According to r2SCANh, Hg$_{4}$Au$_{3}$AgSe$_{3}$S [No. 1] (remark: doubtful: it includes the strain energy of another functional's geometry) has a mixing energy relative to AgAu$_{3}$Hg$_{4}$S$_{4}$ and AgAu$_{3}$Hg$_{4}$Se$_{4}$ in the P-1 structure of 3.077 meV/atom.